First-principles data

Crystal & System & Functional & Remark & Result \\
\hline
CHNH2* → NH2* + CH* on the Al/Cu-terminated θ-CuAl2(101) surface & - & RPBE//rev-vdW-DF2 & - & intrinsic activation energy of the surface step, from the adsorbed reactant 1.08 eV \\
reaction Ni(CH2CHCH2)(Cp)* → Ni(cyclo[CCHCHCHCH])(CH2CHCH2)* + H* on Ni-terminated δ-Ni2Si(100) (axes b < a < c) precovered with 2.9 N(CH3)2 per nm² & slab area 1.05 × 10⁻¹⁴ cm² per cell & r2SCAN+rVV10//rev-vdW-DF2 & the same calculation in rev-vdW-DF2 missed its lab check on clean surfaces' barriers; the layer rearranges into a higher form than its reference, and a lower one may exist; an adsorbate's ring lies on the surface, and has nearly left its metal & intrinsic activation energy of the surface step, from the adsorbed reactant 0.88 eV \\
surface reaction HCHO(ads) → HCO(ads) + H(ads) on Ir(111) precovered with 1.9 ethylcyclopentadienyl groups per nm² & slab area 1.61 × 10⁻¹⁴ cm² per cell & rev-vdW-DF2 & this method missed its lab check on clean surfaces' barriers; the saddle is mainly another motion than the bond's breaking & intrinsic activation energy of the surface step, from the adsorbed reactant 0.13 eV; ETS − E(separately adsorbed products) 0.56 eV \\
reaction Co(iPr-amd)2* → Co(CH3CH(CH3)NC(CH2)NCH(CH3)CH3)(iPr-amd)* + H* on Si-terminated CoSi2(111) precovered with 4.0 I per nm² & 1.49 nm² cell, iPr-amd: N,N'-diisopropylacetamidinate & r2SCAN+rVV10//rev-vdW-DF2 & the same calculation in rev-vdW-DF2 missed its lab check on clean surfaces' barriers; may be bound too weakly, as this method favours another spin & intrinsic activation energy of the surface step, from the adsorbed reactant 1.85 eV \\
the reaction Ru(cyclo[CCHCHCHCH])(C2H5)(CO)2* → Ru(C2H5)(CO)2* + cyclo[CCHCHCHCH]* on Ru(10-11) & - & RPBE//rev-vdW-DF2 & a ligand is bound by another atom than usual; an adsorbate's ring lies on the surface, and has nearly left its metal & intrinsic activation energy of the surface step, from the adsorbed reactant 0.63 eV \\
the reaction HCOOH* → COOH* + H* on Rh(111) precovered with 1.9 (EtCp) per nm² & 1.57 nm² cell & RPBE//rev-vdW-DF2 & the reactant is unbound in this method, so this means little & intrinsic activation energy of the surface step, from the adsorbed reactant 0.54 eV \\
the reaction CH3CH(CH3)OH* → CH3CH(CH3)O* + H* on Mo(110) precovered with 3.6 PF3 per nm² & 1.12 nm² cell & RPBE//rev-vdW-DF2 & - & intrinsic activation energy of the surface step, from the adsorbed reactant 0.63 eV; ΔETS relative to the clean surface (gas-phase reference for both) 0.19 eV \\
bond-breaking step that turns adsorbed Hf(NH3)Cl2 into adsorbed Hf(NH3)Cl plus chlorine adatom on Hf/N-terminated HfN(100) & - & r2SCAN+rVV10//rev-vdW-DF2 & the same calculation in rev-vdW-DF2 missed its lab check & intrinsic activation energy of the surface step, from the adsorbed reactant 0.95 eV \\
reaction Ni(CH3CH(CH2)NCHCHNCH(CH3)CH3)(iPr-dad)* → Ni(iPr-dad)* + CH3CH(CH2)NCHCHNCH(CH3)CH3* on Al-terminated NiAl(100) & iPr-dad: 1,4-diisopropyl-1,4-diazabutadiene & r2SCAN+rVV10//rev-vdW-DF2 & the same calculation in rev-vdW-DF2 missed its lab check; the saddle has no imaginary mode on a rigid slab; DFT didn't follow the whole path & intrinsic activation energy of the surface step, from the adsorbed reactant 0.97 eV \\
reaction Ta(NH3)(Cp)* → Ta(Cp)* + NH3* on N-terminated ε-TaN(10-11) & - & RPBE//rev-vdW-DF2 & the barrier may be far too high, as the path may not begin at the reactant's lowest pose & intrinsic activation energy of the surface step, from the adsorbed reactant 0.18 eV \\
the reaction HCN* → CH* + N* on Al/Co-terminated CoAl(110) precovered with 14.3 Al per nm² & 0.91 nm² cell & r2SCAN+rVV10//rev-vdW-DF2 & the same calculation in rev-vdW-DF2 missed its lab check on clean surfaces' barriers; the slab's lower magnetic state isn't used & intrinsic activation energy of the surface step, from the adsorbed reactant 0.82 eV; apparent activation barrier, referenced to the gas-phase reactant -0.84 eV; ΔETS relative to the clean surface (gas-phase reference for both) 0.07 eV \\
the reaction SiH3CH3* → CH3* + SiH3* on Si-terminated NiSi2(111) precovered with 5.2 CH2CHCH2 per nm² & 1.15 nm² cell & r2SCAN+rVV10//rev-vdW-DF2 & the same calculation in rev-vdW-DF2 missed its lab check on clean surfaces' barriers; the surface itself rearranges; the layer has a lower arrangement that the search missed; the barrier may be too high, as the path starts above the reactants' lowest state; the layer rearranges into a higher form than its reference, and a lower one may exist; the search may have missed a lower arrangement of the layer & intrinsic activation energy of the surface step, from the adsorbed reactant 3.23 eV; ETS − E(separately adsorbed products) 3.35 eV \\